{"compound": "chalcopyrite ZnSnN2", "space_group": "I-42d", "method": "GGA-PBEsol", "calculated energy gap between occupied and unoccupied states [eV]": 0.020}